First-principles data

YRhSi2 (space group #63) by DFT (r2SCAN) -> nearest neighbours (Rh–Si) 2.32 Å, nearest neighbours (Y–Si) 3.12 Å
Ca2AgSi2 (space group #12) by DFT (r2SCAN) -> nearest neighbours (Si–Si) 2.36 Å, nearest neighbours (Ag–Si) 2.60 Å, nearest neighbours (Ca–Si) 3.08 Å
NiUSe3 (space group #62) by DFT (r2SCAN) -> nearest neighbours (Ni–Se) 2.37 Å, nearest neighbours (U–Se) 2.91 Å
La5RuIr2 (space group Cm) by DFT (r2SCAN) -> nearest neighbours (La–Ru) 2.46 Å, nearest neighbours (La–Ir) 2.79 Å
Li2SrMnCl8 (space group #2) by r2SCAN+U+rVV10 -> nearest neighbours (Mn–Cl) 2.27 Å, nearest neighbours (Li–Cl) 2.34 Å, nearest neighbours (Sr–Cl) 2.86 Å
FeNi2Ir (space group Pmmn) by DFT (r2SCAN) -> nearest neighbours (Ni–Ni) 2.53 Å, nearest neighbours (Fe–Ni) 2.54 Å, nearest neighbours (Ni–Ir) 2.55 Å
Mg5Cu (space group #123) by DFT (r2SCAN) -> nearest neighbours (Mg–Cu) 2.71 Å, nearest neighbours (Mg–Mg) 3.01 Å
Zn3Sb2(NH3)12S8·2NH3 (space group P-1) by r2SCAN+rVV10 -> nearest neighbours (N–H) 1.02 Å, nearest neighbours (Zn–N) 2.01 Å, nearest neighbours (Zn–S) 2.29 Å, nearest neighbours (Sb–S) 2.31 Å
CsLiIrF6 (space group P312) by DFT (r2SCAN) -> nearest neighbours (Ir–F) 1.95 Å, nearest neighbours (Li–F) 2.05 Å, nearest neighbours (Cs–F) 2.96 Å
Rb5SbO5 (space group C2) by DFT (r2SCAN) -> nearest neighbours (Sb–O) 1.93 Å, nearest neighbours (Rb–O) 2.69 Å
Ca3Ni4Al4 (space group #217) by DFT (r2SCAN) -> nearest neighbours (Ni–Al) 2.34 Å, nearest neighbours (Ca–Al) 3.03 Å
Sr2AuO2F (space group #166) by DFT (r2SCAN) -> nearest neighbours (Au–O) 2.01 Å, nearest neighbours (Sr–O) 2.38 Å, nearest neighbours (Sr–F) 2.78 Å
Rb4FeSbCl12 (space group #123) by r2SCAN+U+rVV10 -> nearest neighbours (Sb–Cl) 2.39 Å, nearest neighbours (Fe–Cl) 2.40 Å, nearest neighbours (Rb–Cl) 3.33 Å
KGa3 (space group #119) by DFT (r2SCAN) -> nearest neighbours (Ga–Ga) 2.42 Å, nearest neighbours (K–Ga) 3.51 Å, nearest neighbours (K–K) 3.63 Å
Pu2PON (space group P3m1) by DFT (r2SCAN) -> nearest neighbours (Pu–N) 2.27 Å, nearest neighbours (Pu–O) 2.29 Å, nearest neighbours (Pu–P) 2.88 Å
Pu3Cl3F5 (space group P-62m) by DFT (r2SCAN) -> nearest neighbours (Pu–F) 2.38 Å, nearest neighbours (Pu–Cl) 2.76 Å
L21 Rh2CuSn by DFT (r2SCAN) -> nearest neighbours (Rh–Cu) 2.66 Å, nearest neighbours (Rh–Sn) 2.66 Å
K3In2I5 (space group #12) by r2SCAN+rVV10 -> nearest neighbours (In–I) 3.47 Å, nearest neighbours (K–I) 3.48 Å
Tl3InF4 (space group Pmn21) by r2SCAN+rVV10 -> nearest neighbours (In–F) 2.19 Å, nearest neighbours (Tl–F) 2.48 Å
MnCu14Si (space group #38) by DFT (r2SCAN) -> nearest neighbours (Cu–Cu) 2.50 Å, nearest neighbours (Cu–Si) 2.51 Å, nearest neighbours (Mn–Si) 2.53 Å
Y2Ir4GaSi3 (space group P-4m2) by DFT (r2SCAN) -> nearest neighbours (Ir–Si) 2.34 Å, nearest neighbours (Ir–Ga) 2.46 Å, nearest neighbours (Y–Ir) 3.12 Å
V2CrCo (space group #123) by DFT (r2SCAN) -> nearest neighbours (V–Cr) 2.50 Å, nearest neighbours (V–Co) 2.51 Å
RbTiCl4 (space group #15) by r2SCAN+U+rVV10 -> nearest neighbours (Ti–Cl) 2.34 Å, nearest neighbours (Rb–Cl) 3.16 Å
LiTlPbCl4 (space group #11) by r2SCAN+rVV10 -> nearest neighbours (Li–Cl) 2.29 Å, nearest neighbours (Pb–Cl) 2.90 Å, nearest neighbours (Tl–Cl) 3.09 Å